Ti₂Ru₄PtAl₃ intermetallic in Cm | HSE06 | density of states N(E) averaged over approximately EF ± 0.4 eV 0.270 states/eV per atom